Calculated properties

* InGaZnO<sub>4</sub> (amorphous, quench rate = 3 K/ps), Zn atom (bonded to 4 O; 2.65 Å from the defect) at interstitial H (charge +1; as a hydroxyl; nearest metals Ga at 2.5 Å, Zn at 2.7 Å, Zn at 2.7 Å, In at 2.8 Å and Zn at 2.8 Å): LAK on r2SCAN geometries (remark: such values missed their lab check; a learned potential made the glass) electric quadrupole interaction constant C_Q(⁶⁷Zn) -24.4 MHz